GGA-PBEsol run on Dy2SbO2 [I4/mmm] finished: magnetization M = 2.0 Bohr magnetons per atom
DFT-LDA run on Ga3PBiSb [P3m1] finished: lowest zone-center optical phonon frequency (negative if imaginary) = 34.29 cm-1
GGA-PBEsol run on Pd2Pt6In [Imm2], (100) in-plane biaxial strain of +1.5% finished: density of states within about 0.2 eV of the Fermi energy = 1.024 states/eV per atom, strain energy = 4.079 meV atom⁻¹, average in-plane normal stress (+ tensile, − compressive) = 2.673 GPa
r2SCAN+rVV10 run on ScIn3C3 [P63/mmc] finished: formation energy = 0.4 eV/atom
rVV10 run on SnReTe4 [C2/m] (remark: without LO-TO splitting) finished: highest optical phonon frequency at Γ = 153 cm-1
OFR2 run on ZrNbInC [P-3m1] finished: V/N = 17 Å³/atom
r2SCAN+D3(BJ) run on C13H10N4O5 [C2], -3% biaxial strain in the (010) plane (remark: doubtful) finished: harmonic average of the effective mass of holes over crystal directions = 2.675 m_0
HSE run on SbP [C2/m], 0.5 GPa finished: computed band gap = 0.0 eV
r²SCAN run on AgIn5 [Cmmm], (100) in-plane biaxial strain of +0.8% finished: lattice parameter a = 4.515 angstrom, unit-cell edge length b = 14.18 angstrom, c = 4.598 angstrom, ρ = 7.697 g/cc, nearest-neighbor distance averaged over all atoms = 3.197 angstrom, shortest Ag nearest-neighbour distance = 3.185 angstrom
rVV10 run on LuOI [P4/nmm], lattice parameters set to NpOI values finished: bulk modulus B0 = 25 GPa
HISS run on Ti2PtS6 [C2/m], 6 GPa finished: me* = 0.46 m_0
GGA-PBEsol run on Ag4Cl2IBr [I-4] finished: me* = 0.20 m_0
HSE12s run on MnAu2Sn [Fm-3m] finished: magnetization M = 1.1 Bohr magnetons per atom
MACE-MPA-0 (machine-learned potential) run on NaCd2InS4 [Cm] finished: lowest zone-center optical phonon frequency (negative if imaginary) = 33.19 cm-1
vdW-DF2 run on TaNbMo12 [R-3] finished: density of states within about 0.4 eV of the Fermi energy = 0.593 states/eV per atom
PET-MAD-S 1.6 (machine-learned potential) run on Bi6Se5 [C2/m] (remark: without LO-TO splitting) finished: highest optical phonon frequency at Γ = 141 cm-1
LAK run on Cu6AuSn [P-6m2] finished: density of states within about 0.2 eV of the Fermi energy = 0.303 states/eV per atom
r²SCAN run on AgCuCoSn [Pmmm] finished: formation energy = 0.3 eV/atom
MACE-MPA-0+D3(BJ) (machine-learned potential) run on Ba3Sr2CdO6 [C2] finished: bulk modulus B0 = 70 GPa
BLYP run on Sr4AsBr5 [C2/m] finished: me* = 0.34 m_0
GGA-PBEsol run on FeB2 [P6/mmm] (remark: without LO-TO splitting) finished: highest optical phonon frequency at Γ = 802 cm-1
MVS run on Co2AuSn [P4/mmm], (100) in-plane biaxial strain of +1% finished: density of states within about 0.2 eV of the Fermi energy = 1.212 states/eV per atom, ⟨vF⟩ = 2.470 10⁵ m/s, spin polarisation of the electronic states near the Fermi level = -68.80 %, maximum site-projected spin moment = 1.456 Bohr magnetons
GGA-PBEsol run on Hf5RhRu4 [P4/mmm], (001) in-plane biaxial strain of +2% finished: strain energy = 16.39 meV atom⁻¹, average in-plane normal stress (+ tensile, − compressive) = 7.971 GPa
HSE run on KAl6 [Pm-3m] finished: bulk modulus B0 = 32 GPa